Simulation summary

Crystal & System & Theory & Result \\
\hline
Ge & Zn interstitial defect & DD-RSH-CAM & closest zinc–germanium distance, charge state +2 2.56 angstrom; closest zinc–germanium distance, charge state +1 2.54 angstrom; closest zinc–germanium distance, charge state 0 2.55 angstrom \\
zinc-blende Ge$_{0.5}$Si$_{0.5}$ & Zn substitutional on Si & DD-RSH-CAM & closest zinc–germanium distance, charge state 0 2.37 angstrom; off-center displacement of Zn (charge state 0) 0.02 angstrom; closest zinc–germanium distance, charge state -1 2.38 angstrom; off-center displacement of Zn (charge state -1) 0.02 angstrom; closest zinc–germanium distance, charge state -2 2.38 angstrom; off-center displacement of Zn (charge state -2) 0.04 angstrom \\